Simulation summary

cubic BeF₂ [Fm-3m] by PBE → calculated smallest direct gap 7.296 eV
rhombohedral TlAlPAs [R3m] by r2SCAN → calculated smallest direct gap 0.322 eV